First-principles data

Boltzmann equation in r²SCAN, with Be's mass set to 24.3 predicts that potassium beryllium hydride (KBeH3) (P63/mmc, no. 194) (temperature: 300, mass of: Be, mass: 24.3) has a wave-like tunneling fraction of the lattice thermal conductivity at 300 K from the Boltzmann transport equation in r2SCAN with the mass of one element altered of 4.00 %, a r2SCAN BTE 4ph share of heat-carrying phonon scattering at T = 300 K with mass substitution on one element of 25.0 %, a mean free path Λ_50 at which the normalized cumulative κ_lat reaches 0.5 (r²SCAN BTE, one element's mass modified, T = 300 K) of 9.4 nm, a κ_L along a at 300 K (BTE, r2SCAN, one element's mass modified) of 4.16 W m⁻¹ K⁻¹, a b-axis lattice thermal conductivity at 300 K (BTE, r2SCAN) with the atomic mass of one element changed of 4.16 W m⁻¹ K⁻¹ and a κ_L along c at 300 K (r2SCAN BTE, mass of one atomic species changed) of 15.72 W m⁻¹ K⁻¹.
r²SCANh, of the electrons alone, at long wavelengths predicts that zinc titanium molybdenum oxide (ZnTiMoO6) (P3, no. 143) has a n_max − n_min of 0.410 and a RI of 2.248.
r²SCAN gives the (100) surface of gadolinium gold oxide (GdAuO3) (Pbcm, no. 57) a specific surface energy of 0.91 J/m2.
strained cells' levels (r²SCAN, without spin-orbit coupling) gives caesium bismuthide (Fm-3m, no. 225) (temperature: 300, bands: hse06, carriers: electrons, doping: 19) an electron deformation potential of 2.7 eV.